Simulation summary

We ran PET-OMAD-S (machine-learned potential) on a neutral Ga vacancy ($\mathrm{V_{Ga}}$) (site 1 of 2) in InGa$_{3}$P$_{2}$As$_{2}$ [Amm2, #38] (32-atom cell, from the pure elements) and found that its defect formation energy is 3.41 eV.
We ran r²SCAN on Na$_{6}$H$_{2}$Cl$_{3}$F [Cm, #8] and found that its conduction-band effective mass is 0.51 m₀.
We ran HSE06+D3 on a neutral Se interstitial ($\mathrm{Se_{i}}$) in ScSb$_{3}$Se$_{3}$Te$_{3}$ [Cm, #8] (30-atom cell) and found that its calculated widest gap in the density of states around E$_{F}$ is 0.573 eV and its calculated occupied-unoccupied gap is 0.573 eV.
We ran v2-sregTM on a neutral Zn vacancy ($\mathrm{V_{Zn}}$) (next to 2 Co and 8 Zn) in MgCoZn$_{11}$ [P$\bar{1}$, #2] (26-atom cell) and found that its density of states within about 0.4 eV of the Fermi energy is 0.351 states/eV per atom.